DFT results

Calculations on Cu2MgCaP2 [No. 164] with rMS-RPBEl (remark: doubtful: it includes the strain energy of another functional's geometry) yield an E_form of -0.61 eV per atom. Calculations on AlAu2Zr [No. 225] with r2SCAN+SOC yield an average Fermi velocity of 7.417 10⁵ m/s.